Simulation summary

At the r2SCAN level, the (001) surface of palladium germanide (Pd2Ge) (Pnma, no. 62) shows a surface energy γ of 1.3 J/m2.
According to r2SCAN, the (21-30) surface of iron gallium silicide (Fe3GaSi2) (P6/mmm, no. 191) has a surface energy γ of 2.1 J/m2.
According to r²SCAN+rVV10, the (010) surface of Ba4P2O (Cmce) has a surface energy γ of 0.6 J/m2.
At the r2SCAN level, the (0001) surface of scandium hafnium nitride (Sc8HfN6) (R-3, no. 148) shows a surface energy γ of 1.6 J/m2.
At the r²SCAN+rVV10 level, the (102) surface of KNd(CO3)2 (Pmn21) shows a surface energy γ of 0.6 J/m2.
According to r2SCAN, the beta-bismuth sesquioxide (101) surface has a surface energy γ of 0.4 J/m2.
At the r2SCAN level, the AsSe2Y3 (103) surface (Immm, no. 71) shows a surface energy γ of 0.6 J/m2.
At the r2SCAN level, the (001) surface of La2SbO (P4/nmm) shows a surface energy γ of 0.6 J/m2.
According to r2SCAN, the (100) surface of holmium copper sulfide (Ho5CuS4) (I4/m, no. 87) has a surface energy γ of 1.1 J/m2.
At the r²SCAN+rVV10 level, the (01-13) surface of CuSn2Sb3 (P3m1) (remark: perhaps lowered by a distortion) shows a surface energy γ of 0.5 J/m2.
At the r2SCAN level, the (001) surface of titanium thallium nitride (Ti3TlN) (Cmcm, no. 63) shows a surface energy γ of 1.9 J/m2.
At the r²SCAN+rVV10 level, the AsBr6HgRb2 (311) surface (Fm-3m, no. 225) shows a surface energy γ of 0.1 J/m2.
At the r2SCAN level, the (001) surface of neodymium scandium germanide (NdScGe) (I4/mmm, no. 139) shows a surface energy γ of 0.8 J/m2.
At the r2SCAN level, the (110) surface of Pd9Te4 (P21/c) shows a surface energy γ of 0.7 J/m2.
At the r²SCAN+rVV10 level, the ordered HgTe0.25Se0.5S0.25 (102) surface (I-42m, no. 121) shows a surface energy γ of 0.3 J/m2.
At the r2SCAN level, the S4SbSc5 (010) surface (Immm, no. 71) shows a surface energy γ of 0.5 J/m2.